Computed values

amorphous Ta2O5 surface with an OH density of 4.7 nm⁻², MoO2Cl2 adsorbed on a full inhibitor layer of ethanol (bound by EtOH + OH* → C2H5O* + H2O; 4.7 per nm²), less one molecule per cell,, 1.27 nm² surface unit cell, gas-phase pressure of 10 Pa / transition-state theory on ωB97M-V//r²SCAN+rVV10 (remark: not checked against measurements; one patch of a glass that a learned potential made; the slab has a lower form; with estimated vibrations) / log10 θ_mol,eq (fractional, non-reactive) at 400 °C -6.1